DFT results

According to HSE06, B20 CoSi (space group P213) has an isotropic aggregate V_P of 7.881 km s⁻¹, a polycrystalline shear wave velocity of 4.399 km s⁻¹ and an elastic Debye temperature θ_D of 668.5 K. Experimentally, CoSi (P213) has a Debye temperature of 625 K (B20, from elastic constants). According to PET-OMat-S (machine-learned potential), Au2Si (space group Fm-3m) has an isotropic aggregate V_P of 3.336 km s⁻¹, a polycrystalline shear wave velocity of 1.493 km s⁻¹ and an elastic Debye temperature θ_D of 189.7 K.